Computed values

indium monoselenide (R-3m)
functional: r²SCAN+rVV10
enthalpy of formation: -0.65 eV/atom
experiment: InSe (phase not stated): formation enthalpy = -0.611 eV/atom (298 K, combustion calorimetry)

GdO(NO<sub>2</sub>) (Cmme)
functional: r²SCAN+rVV10
enthalpy of formation: -1.91 eV/atom